F2 on the fully Si–H terminated Si(111) surface, coverage 0.87 per nm², reacted: split into 2 × F (on Si), 1 F-F bond opened
functional: HSE06-D3//r2SCAN+rVV10
remark: not checked against measurements
E_ads for reactive adsorption from the gas phase (negative if exothermic): -7.08 eV